Simulation summary

Compound	Symmetry	Case	Method	Remark	Result
Cu3SbTe4	Fmm2	-	DFT-r2SCAN	-	average DOS within approximately ±0.4 eV of the Fermi level 0.352 states/eV per atom
rhombohedral Al6PtTb2Si4	R-3m, No. 166	-	DFT-PBEsol	-	average DOS within approximately ±0.4 eV of the Fermi level 1.140 states/eV per atom; spin polarization around the Fermi energy -76.88 %; largest single-site spin moment (m_max) 5.812 μB
geikielite (MgTiO3)	R-3	Mn substituting for Ti, 1 in 14	r2SCAN+rVV10	-	total magnetic moment per cell 3 μB; largest single-site spin moment (m_max) 2.599 μB
orthorhombic Re6V3Ta2Si	Amm2, No. 38	-	DFT-r2SCAN	-	average distance between Ta and its 8 nearest neighbours 2.674 angstrom
monoclinic Cs3BP2 (110)	C2/c, No. 15	d_slab = 6.6 Å	DFT-r2SCAN	-	γ_surf 0.20 J m-2
tetragonal Al2PdMn (110)	P4/mmm, No. 123	d_slab = 8.0 Å	TM	-	net magnetic moment μ 0.71 μB/atom
trigonal Zn2Ni3Mn	P-3m1, No. 164	-	DFT-r2SCAN	-	average DOS within approximately ±0.4 eV of the Fermi level 0.402 states/eV per atom; spin polarization around the Fermi energy -12.31 %; largest single-site spin moment (m_max) 3.674 μB
orthorhombic WNb2TaSe8	Imm2, No. 44	-	vdW-DF	doubtful: the cell's symmetry or starting geometry may have kept it from a lower structure	average DOS within approximately ±0.4 eV of the Fermi level 0.609 states/eV per atom
cubic AlScYMg	F-43m, No. 216	-	DFT-r2SCAN	-	E_f -0.32 eV per atom
trigonal Zn6CuHf2	P-3m1, No. 164	-	DFT-PBEsol	-	computed bandgap energy 0.00 eV
tetragonal AlInCdSe4	I-4, No. 82	point defect S(Se), on 1 of 20 sublattice sites	DFT-r2SCAN	-	a 5.975 angstrom; lattice parameter c 10.92 angstrom; average nearest-neighbor distance at the 3-coordinate dopant site 2.442 angstrom; per-atom volume change ΔV/V0 -0.608 %
BaGa4Al3	P4/mmm	Hg substituting for Al (8-fold site), 1 in 12	DFT-HSE06	-	average DOS within approximately ±0.4 eV of the Fermi level 0.255 states/eV per atom
tetragonal ZnRh3	I4/mmm, No. 139	point defect Li(Zn), on 1 of 8 sublattice sites	r2SCAN+SOC	-	average DOS within approximately ±0.4 eV of the Fermi level 0.838 states/eV per atom
orthorhombic Nb4B2SnSe	Amm2, No. 38	-	DFT-PBEsol	doubtful: the average over energy may be far from the value at the Fermi level itself, and can even change the other way	average DOS within approximately ±0.4 eV of the Fermi level 0.403 states/eV per atom
monoclinic Pb5STe4	C2/m, No. 12	-	GAM	doubtful	average electron effective mass 0.15 mₑ
WMo2AlN4	P3m1	(11-20) surface, 5.9 Å film	DFT-r2SCAN	-	γ_surf 1.36 J m-2
cubic NiRuSc2 (110)	Fm-3m, No. 225	d_slab = 8.9 Å	DFT-PBEsol	-	E_vac − EF 3.98 eV
rhombohedral Mo3Ta4	R3m, No. 160	-	DFT-PBEsol	-	average DOS within approximately ±0.2 eV of the Fermi level 0.795 states/eV per atom; GH 73.52 GPa; VRH-averaged elastic modulus E 200.0 GPa; C11 326.0 GPa; C12 196.5 GPa; C13 189.1 GPa
rhombohedral Sn4CuPd2 (0001)	R-3m, No. 166	d_slab = 9.0 Å	DFT-r2SCAN	-	average nearest-neighbor distance 2.674 angstrom; slab thickness between the outermost nuclei 7.142 angstrom; minimum interatomic distance 2.603 angstrom
GaZr2C MAX phase (11-20)	-	d_slab = 8.2 Å	DFT-r2SCAN	-	average DOS within approximately ±0.2 eV of the Fermi level 0.656 states/eV per atom
trigonal ZrB2	P-3m1, No. 164	-	OFR2	-	average DOS within approximately ±0.4 eV of the Fermi level 0.098 states/eV per atom
double perovskite InBa2SbO6	-	point defect Hg(In), on 1 of 4 sublattice sites	DFT-PBEsol	-	computed energy of the lowest unoccupied state relative to the highest occupied state 0.000 eV
tetragonal CuNi2Hf	I4/mmm, No. 139	point defect Sc(Hf), on 1 of 8 sublattice sites	DFT-r2SCAN	-	substitutional energy 0.18 eV
IrPtNi3Al5	P4mm	(110) surface, 4.1 Å film	DFT-r2SCAN	-	average DOS within approximately ±0.2 eV of the Fermi level 0.627 states/eV per atom
Sr2AuGe3	Fmmm	neutral Sr vacancy (next to 4 Au and 8 Ge), 24-atom cell	rMS-RPBEl	-	average DOS within approximately ±0.4 eV of the Fermi level 0.321 states/eV per atom
HfTi3Ge2Si6	C2	Al substituting for Ge (10-fold site), 1 in 6	SOGGA11	doubtful: it includes the strain energy of another functional's geometry	substitutional energy 0.25 eV
tetragonal Al5Ni2Rh2Ir (110)	P4/mmm, No. 123	d_slab = 8.3 Å	DFT (LDA)	-	average DOS within approximately ±0.2 eV of the Fermi level 0.456 states/eV per atom
B2 RhAl	Pm-3m	Li substituting for Al, 1 in 16	HSEsol	-	average DOS within approximately ±0.4 eV of the Fermi level 0.119 states/eV per atom
CuNiLaSi2	-	slab cut parallel to the (100) plane, thickness ≈ 8 Å, indices referred to the ordered cell, Ag substituted for the outermost Cu	DFT-PBEsol	-	average DOS within approximately ±0.2 eV of the Fermi level 0.585 states/eV per atom
IrBaAs2	-	slab cut parallel to the (001) plane, thickness ≈ 11 Å, indices referred to the ordered cell, Ru substituted for the outermost Ir	SG4	-	computed bandgap energy 0.00 eV
cubic AuPdLaCa (110)	F-43m, No. 216	d_slab = 10.2 Å	DFT-HSE06	-	E_vac − EF 2.70 eV
triclinic Ga2In5P6As	P1, No. 1	-	DFT-HSE06	-	computed largest spacing between adjacent energy levels near the Fermi level 1.499 eV; computed energy of the lowest unoccupied state relative to the highest occupied state 1.499 eV